amorphous mixed oxide of indium, gallium and zinc in the atomic proportions 3:2:1, O atom (bonded to 4 In; 3.20 Å from the defect) at an O vacancy holding two H (charge +2; as one H on metal and a hydroxyl; the missing O was bonded to 2 In and 1 Ga; nearest metals In at 2.0 Å, In at 2.1 Å, Ga at 2.8 Å, Ga at 3.0 Å and Ga at 3.4 Å) by HSE06 on r2SCAN geometries (remark: such values missed their lab check; a learned potential made the glass; the sign means little, as η is near 1) => oxygen-17 quadrupolar coupling C_Q 1.18 MHz